DFT results

Task: estimate the HSE06 result for Zr3GeO8 (I-42m) (+1.2% shear strain between [001] and [110]).
Answer: computed Eg^dir 5.980 eV, elastic strain energy 0.129 meV atom⁻¹ and shear stress 0.308 GPa

Task: estimate the HSE12s result for CaCu2Se2 (P-3m1) (same cell size and shape as CaCu2S2).
Answer: computed Eg^dir 2.584 eV and mh* (harmonic average over directions) 0.319 m_e